Simulation summary

r2SCAN+rVV10 run on amorphous SiO2 with 2.1 OSiMe3 and 2.1 OH per nm², etch step (*O)3Si(OH) + HF(g) + HF(g) → (*O)2SiF(OH) + *OH + HF(g) (HF breaking the Si-O back bond, with a second HF as the proton's relay), at the Si that starts bonded to O at 1.60, O at 1.61, O at 1.62 and O at 1.65 Å, whose 1.60 Å bond breaks, 1.45 nm² cell (remark: this method missed its lab check on barriers; a higher saddle may lie on the way; one patch of a glass that a learned potential made; one site of one small amorphous model) finished: activation energy from the adsorbed state = 1.43 eV, TS energy relative to isolated reactants = 0.26 eV, backward activation energy Ea,b (adsorbed products as reference) = 0.32 eV